First-principles data

| crystal | space group | system | functional | remark | ionization potential [eV] |
|---|---|---|---|---|---|
| chalcopyrite InGaSb2 | - | (110) facet, 13.4 Å film | MS-PBEl | - | 4.5 |
| WMoSSe3 | P2/m | 2D sheet, 1 layer | HSE06+D3 | doubtful | 5.6 |
| SrYAuSe3 | - | (010)-oriented film, about 8 Å thick (on the ordered crystal's own axes), with S for the outermost Se | HSE06 | - | 6.1 |
| MgCdZn3Te5 | - | (010)-oriented film, about 9 Å thick (on the ordered crystal's own axes), with Se for the outermost Te | optPBE-vdW | - | 5.6 |
| ZrS2I2 | P-1 | 2D sheet, 2 layers | LDA | - | 6.1 |
| hexagonal La2O2S | - | (11-20) facet, 4.0 Å film | HSE06@PBE | - | 5.3 |
| CaO4Cl2 | - | sheet | HSE06 | - | 5.9 |
| MgBe2P2 | P-3m1 | (11-20) facet, 12.7 Å film | PBEsol | - | 4.7 |
| LiMgN | F-43m | (110) facet, 7.0 Å film | LDA | - | 4.3 |
| WSSe | Pm | 2D sheet, 4 layers | HISS | doubtful | 5.6 |
| MgLa2O4 | Cmce | (110) facet, 10.0 Å film | r2SCAN | - | 4.8 |
| In2Ga4Te5Se | - | 2D sheet | HSE12 | doubtful | 5.7 |